DFT results

We ran harmonic transition-state theory on r²SCAN+rVV10//rev-vdW-DF2 on the reaction CHC(O)O* + O* → CC(O)O* + OH* on Rh(100) (remark: the same calculation in rev-vdW-DF2 missed its lab check on barriers) and found that its log10 of the forward reaction rate per site in s⁻¹ at unit coverages and 200 °C is 3.8, its log10 of the forward reaction rate per site in s⁻¹ at unit coverages and 300 °C is 5.4, its log10 of the forward reaction rate per site in s⁻¹ at unit coverages and 400 °C is 6.4 and its log10(k_rev/s⁻¹) at 300 °C, per site at unit coverages is 5.6.